Task: estimate the r2SCAN+U shifted to the HSE06 gap result for CdNiPuO6 (C2/c).
Answer: theoretical onset above band gap 0.06 eV, onset of direct absorption at 10 per μm 2.68 eV, direct absorption at 589 nm 0.00 per μm and efficiency of an ideal solar cell 0.5 μm thick by direct absorption 12.3 %

Q: What does r2SCAN+U shifted to the HSE06 gap give for Cr2NbV3(PO4)6 (P1)?
A: The theoretical onset above band gap is 0.00 eV, the onset of direct absorption at 10 per μm is 3.08 eV, the direct absorption at 589 nm is 0.00 per μm and the efficiency of an ideal solar cell 0.5 μm thick by direct absorption is 11.3 %.

Task: estimate the r2SCAN+rVV10 shifted to the HSE06 gap result for La7TcBr12 (R-3).
Answer: theoretical onset above band gap 0.00 eV, onset of direct absorption at 10 per μm 0.42 eV, direct absorption at 589 nm 11 per μm and efficiency of an ideal solar cell 0.5 μm thick by direct absorption 9.1 %

Q: What does r2SCAN+rVV10 shifted to the HSE06 gap give for AgBiSBr2 (Cmcm)?
A: The theoretical onset above band gap is 0.63 eV, the onset of direct absorption at 10 per μm is 2.76 eV, the direct absorption at 589 nm is 1.6 per μm and the efficiency of an ideal solar cell 0.5 μm thick by direct absorption is 18.3 %.

Q: What does r2SCAN shifted to the HSE06 gap+SOC give for BiCuP2Se6 (R-3)?
A: The theoretical onset above band gap is 0.43 eV, the onset of direct absorption at 10 per μm is 2.27 eV, the direct absorption at 589 nm is 4.7 per μm and the efficiency of an ideal solar cell 0.5 μm thick by direct absorption is 18.7 %.

Q: What does r2SCAN shifted to the HSE06 gap give for La2UN4 (Pbam)?
A: The theoretical onset above band gap is 0.51 eV, the onset of direct absorption at 10 per μm is 2.98 eV, the direct absorption at 589 nm is 0.00 per μm and the efficiency of an ideal solar cell 0.5 μm thick by direct absorption is 6.3 %.

Q: What does r2SCAN+rVV10 shifted to the HSE06 gap give for Nb3Se5Cl7 (P21/m)?
A: The theoretical onset above band gap is 0.44 eV, the onset of direct absorption at 10 per μm is 3.14 eV, the direct absorption at 589 nm is 0.015 per μm and the efficiency of an ideal solar cell 0.5 μm thick by direct absorption is 10.8 %.

Task: estimate the r2SCAN+U shifted to the HSE06 gap result for MnV3(PO4)6 (P1).
Answer: theoretical onset above band gap 0.03 eV, onset of direct absorption at 10 per μm 3.28 eV, direct absorption at 589 nm 0.00 per μm and efficiency of an ideal solar cell 0.5 μm thick by direct absorption 15.8 %

Task: estimate the r2SCAN+rVV10 shifted to the HSE06 gap result for MnScInTe3 (P21/m).
Answer: theoretical onset above band gap 0.69 eV, onset of direct absorption at 10 per μm 2.07 eV, direct absorption at 589 nm 12 per μm and efficiency of an ideal solar cell 0.5 μm thick by direct absorption 14.6 %

Q: What does r2SCAN+rVV10 shifted to the HSE06 gap give for AgZn2InTe4 (I-42m)?
A: The theoretical onset above band gap is 0.06 eV, the onset of direct absorption at 10 per μm is 2.52 eV, the direct absorption at 589 nm is 4.8 per μm and the efficiency of an ideal solar cell 0.5 μm thick by direct absorption is 29.0 %.

Task: estimate the r2SCAN+rVV10 shifted to the HSE06 gap result for C4H4MnN8O2 (P21/c).
Answer: theoretical onset above band gap 0.09 eV, onset of direct absorption at 10 per μm 2.22 eV, direct absorption at 589 nm 0.00 per μm and efficiency of an ideal solar cell 0.5 μm thick by direct absorption 16.9 %

Q: What does r2SCAN+rVV10 shifted to the HSE06 gap give for Cs2CuVSe4 (Fddd)?
A: The theoretical onset above band gap is 0.38 eV, the onset of direct absorption at 10 per μm is 2.50 eV, the direct absorption at 589 nm is 0.00 per μm and the efficiency of an ideal solar cell 0.5 μm thick by direct absorption is 12.6 %.

Task: estimate the r2SCAN shifted to the HSE06 gap result for Li3YSc2Se6 (C2/m).
Answer: theoretical onset above band gap 0.87 eV, onset of direct absorption at 10 per μm 3.17 eV, direct absorption at 589 nm 0.00 per μm and efficiency of an ideal solar cell 0.5 μm thick by direct absorption 2.9 %

Task: estimate the r2SCAN+U+rVV10 shifted to the HSE06 gap result for TlVI4 (P-1).
Answer: theoretical onset above band gap 0.29 eV, onset of direct absorption at 10 per μm 1.29 eV, direct absorption at 589 nm 6.9 per μm and efficiency of an ideal solar cell 0.5 μm thick by direct absorption 22.5 %

Task: estimate the r2SCAN+U shifted to the HSE06 gap result for Li4MgNi3O8 (P2/c).
Answer: theoretical onset above band gap 0.37 eV, onset of direct absorption at 10 per μm 2.34 eV, direct absorption at 589 nm 0.21 per μm and efficiency of an ideal solar cell 0.5 μm thick by direct absorption 16.0 %

Q: What does r2SCAN+rVV10 shifted to the HSE06 gap give for Cs4CuAgAs2 (C2/m)?
A: The theoretical onset above band gap is 0.22 eV, the onset of direct absorption at 10 per μm is 2.40 eV, the direct absorption at 589 nm is 3.6 per μm and the efficiency of an ideal solar cell 0.5 μm thick by direct absorption is 23.2 %.

Task: estimate the r2SCAN+rVV10 shifted to the HSE06 gap result for KMgAsSe3 (P21/m).
Answer: theoretical onset above band gap 0.40 eV, onset of direct absorption at 10 per μm 2.37 eV, direct absorption at 589 nm 2.6 per μm and efficiency of an ideal solar cell 0.5 μm thick by direct absorption 16.8 %

Q: What does r2SCAN+rVV10 shifted to the HSE06 gap give for LaCrTe3 (Pnma)?
A: The theoretical onset above band gap is 0.04 eV, the onset of direct absorption at 10 per μm is 0.97 eV, the direct absorption at 589 nm is 35 per μm and the efficiency of an ideal solar cell 0.5 μm thick by direct absorption is 7.0 %.

Q: What does r2SCAN shifted to the HSE06 gap give for GdAuSe2 (P-421m)?
A: The theoretical onset above band gap is 0.26 eV, the onset of direct absorption at 10 per μm is 2.39 eV, the direct absorption at 589 nm is 5.8 per μm and the efficiency of an ideal solar cell 0.5 μm thick by direct absorption is 25.2 %.

Task: estimate the r2SCAN shifted to the HSE06 gap+SOC result for BiInSeS2 (P21/m).
Answer: theoretical onset above band gap 0.08 eV, onset of direct absorption at 10 per μm 1.90 eV, direct absorption at 589 nm 21 per μm and efficiency of an ideal solar cell 0.5 μm thick by direct absorption 29.3 %

Q: What does r2SCAN shifted to the HSE06 gap give for thorium oxyselenide (P4/nmm)?
A: The theoretical onset above band gap is 1.09 eV, the onset of direct absorption at 10 per μm is 3.59 eV, the direct absorption at 589 nm is 0.12 per μm and the efficiency of an ideal solar cell 0.5 μm thick by direct absorption is 7.8 %.

Task: estimate the r2SCAN+rVV10 shifted to the HSE06 gap result for Cs2TmNpSe4 (P2/m) (remark: 4f levels left out).
Answer: theoretical onset above band gap 0.03 eV, onset of direct absorption at 10 per μm 2.50 eV, direct absorption at 589 nm 6.5 per μm and efficiency of an ideal solar cell 0.5 μm thick by direct absorption 29.7 %

Task: estimate the r2SCAN+rVV10 shifted to the HSE06 gap result for KLiPbS2 (C2/m).
Answer: theoretical onset above band gap 0.16 eV, onset of direct absorption at 10 per μm 3.40 eV, direct absorption at 589 nm 0.00 per μm and efficiency of an ideal solar cell 0.5 μm thick by direct absorption 8.6 %

Q: What does r2SCAN+U shifted to the HSE06 gap give for NiV3O8 (P1)?
A: The theoretical onset above band gap is 0.29 eV, the onset of direct absorption at 10 per μm is 2.56 eV, the direct absorption at 589 nm is 0.00 per μm and the efficiency of an ideal solar cell 0.5 μm thick by direct absorption is 13.2 %.